When Na2ScTiO4 (P2/m) is calculated with r2SCAN meta-GGA, the shortest Ti–neighbor distance in the first coordination shell is 2.082 Å and the longest Ti–X distance (X = first-shell neighbor) is 2.089 Å.